Simulation summary

crystal	symmetry	case	theory	remark	result
monoclinic HfO2	-	(H_i–Ba_Hf) defect complex, N↑ − N↓ equivalent to 1 μB at q = -2 and 0 μB at q = -3	DD-r²SCAN + one-dimensional multiphonon theory with HSE06 coupling	one charge is never the lowest (negative U); from an extrapolated curve; such values missed their lab check badly, and real capture can be far faster	electron capture cross section by direct multiphonon emission at 300 K for the defect in charge state -2 1.7e-21 cm²
4H-SiC	P63mc	C on Si's site next to a vacancy of Si, on the hexagonal site of Si and the quasi-cubic site of Si, net spin 3 μB at charge -1 and 2 μB at charge -2	HSE06 + one-dimensional multiphonon theory	the spin is unsure; from an extrapolated curve; such values missed their lab check badly, and real capture can be far faster	electron capture cross section by direct multiphonon emission at 300 K for the defect in charge state -1 3.6e-19 cm²; electron capture cross section by direct multiphonon emission at 150 K for the defect in charge state -1 8.8e-20 cm²; electron capture cross section by direct multiphonon emission at 450 K for the defect in charge state -1 8.4e-19 cm²; nonradiative electron capture coefficient at 300 K, direct multiphonon emission, for a center initially in charge state -1 7.2e-12 cm³/s; thermal activation energy of σn near 300 K, electron capture at q = -1 0.05 eV